PtTeCl2 in C2/m | rev-vdW-DF2 | total magnetic moment per atom: 0.0 Bohr magnetons per atom
EuMoN3 in Pm-3m | GGA-PBE | G: 103 GPa | Young's modulus of elasticity: 265 GPa
La2HfO4Cl2 in I4/mmm | HSE06 hybrid DFT | calculated band gap: 5.3 eV
RbTaSe3 in C2/m, no spin | r²SCAN+rVV10 | G: 17.7 GPa | Young's modulus of elasticity: 44.7 GPa
CuCl2 in Pnnm | r²SCAN+rVV10 | B0: 26 GPa
LiFe2As2 in P2_1 | r2SCAN meta-GGA | maximum on-site magnetic moment: 2.97 μB | saturation magnetisation μ_0M_s: 0.00 T | modulus of the electron spin polarization P(EF): 0.0 % | energy of the lowest non-ferromagnetic order relative to the ferromagnetic state: -197 meV per magnetic atom
Li4SnO4 in C2/m | the learned potential PET-MAD, at its own relaxed structure and not DFT's | MLIP-optimized volume: 10.35 Å³/atom | formation energy ΔEf predicted by a machine-learned interatomic potential (MLIP) for its own relaxed structure: -2.022 eV per atom | energy above the hull after geometry optimization with a machine-learning force field alone: 29 meV/atom
LaAu2 in Fd-3m | GGA-PBE | total magnetic moment per atom: 0.0 Bohr magnetons per atom
KAsS2 in P2_12_12_1 | r2SCAN meta-GGA | ΔHf: -0.7 eV per atom
MnSiN2 in Pna2_1, start: HSE06 | spin-polarised G0W0@HSE06 | energy of the lowest unoccupied d state relative to the CBM (G0W0 on HSE06): 0.51 eV
RbPdCrF6 in Pnma | r²SCAN+U | mean atomic volume: 15 Å³/atom
RbPdAuCl4 in C2/c | r2SCAN meta-GGA | mean atomic volume: 28 Å³/atom
MnCo7 in R-3m | r2SCAN meta-GGA | mean atomic volume: 11 Å³/atom
Na3Pt13B2 in P6/mmm | r2SCAN meta-GGA | crystallographic density Dx: 14.60 g/cc | energy relative to competing phases: 80 meV/atom | cohesion energy: 5.24 eV per atom | total density of states (TDOS) at EF: 0.49 per eV per atom
2H-AuAlO2 in P6_3/mmc | r²SCANh | calculated band gap: 1.7 eV
Mn2Ni2AsP in P-4m2 | a learned potential, on a structure that the potential relaxed and DFT didn't | V_MLIP (MLIP-relaxed geometry, not DFT-relaxed): 14.16 Å³/atom | E_f (MLIP energy and geometry, not DFT-relaxed): -0.383 eV per atom | machine-learned force field energy above the hull of competing phases (MLFF-optimised geometry, not optimised by DFT): 126 meV/atom
Ba2Sb in I4/mmm | r²SCAN+rVV10 | B0: 27 GPa
Mg3CrS4 in Pm-3m | GGA-PBE | maximum on-site magnetic moment: 3.51 μB | saturation magnetisation μ_0M_s: 0.33 T | modulus of the electron spin polarization P(EF): 100 % | energy of the lowest non-ferromagnetic order relative to the ferromagnetic state: 82 meV per magnetic atom
LaGe2 in P-3m1 | GGA-PBE | mean atomic volume: 24 Å³/atom
ZrRu2Zn in Fm-3m | r2SCAN meta-GGA | ΔHf: -0.3 eV per atom
TaNbReB in Amm2, wavelength: 633, thickness: 10 | r²SCAN, from the optical spectrum | ħω_p (Drude): 3.42 eV
Rb2O2 in Immm | r2SCAN meta-GGA | calculated band gap: 2.2 eV
Nb3Os5Si4 in Pm | GGA-PBE | crystallographic density Dx: 12.57 g/cc | energy relative to competing phases: 41 meV/atom | cohesion energy: 7.22 eV per atom | total density of states (TDOS) at EF: 0.58 per eV per atom
K4Cu3F8 in I4/mmm | r2SCAN meta-GGA (remark: the magnetic order is undecided) | total magnetic moment per atom: 0.1 Bohr magnetons per atom